Simulation summary

formula & symmetry & case & functional & remark & enthalpy of formation [eV/atom] \\
\hline
SnCdSeS & R-3m & 2 + 2 superlattice & PET-OMat-S (machine-learned potential) & - & -0.45 \\
MgCdZn2S3Te & Pmm2 & 3 + 3 superlattice & PBE & - & -0.78 \\
orthorhombic tantalum niobium nitride TaNbN$_{2}$ & Pmm2, #25 & 2/2 SL & MACE-MPA-0 (machine-learned potential) & - & -0.99 \\
orthorhombic LiLaCdSbAs & Pmmm, #47 & 2/2 SL & PBEsol & - & -0.68 \\
ZrTiCr2N4 & P4/mmm & 2 + 2 superlattice & PET-OMat-S (machine-learned potential) & - & -1.06 \\
Ga2InAlSb4 & Pm, monoclinic & 3 + 3 superlattice & PET-OMat-S (machine-learned potential) & - & -0.12 \\
cubic lithium silver antimonide Li$_{2}$AgSb & F$\bar{4}$3m, #216 & - & PET-OMAD-S (machine-learned potential) & - & -0.47 \\
orthorhombic titanium tungsten oxide TiWO$_{4}$ & Cmmm, #65 & 1/1 SL & PBE+D3(BJ)-ATM & - & -2.43 \\
Al2LaSbO6 & P4/mmm & 1 + 1 superlattice & MACE-MPA-0 (machine-learned potential) & - & -2.72 \\
tetragonal ZrNbCN & P4/nmm, #129 & 2/2 SL & MACE-MPA-0 (machine-learned potential) & - & -1.17 \\
tetragonal Sr$_{6}$SnGeO$_{2}$ & P4/mmm, #123 & 1/1 SL & PBE+D3 & - & -1.50 \\
rhombohedral B$_{4}$AsPSb$_{2}$ & R3m, #160 & 1/1 SL & revPBE & doubtful: it includes the strain energy of another functional's geometry & 0.21 \\